DFT results

Within HISS, indium on the silicon site near the interface of a-SiO2 on a-InGaZnO4 (distance to interface 2 = 2.1 Å, in a-SiO2, O coordination number 4) (remark: one site in one model; a metastable level in HSE06; includes a wider rearrangement of the stack; not converged with the cell's size; the same calculation in HSE06 missed its lab check) is found to have a transition level above valence band of amorphous InGaZnO4 (0/-1) of 1.28 eV.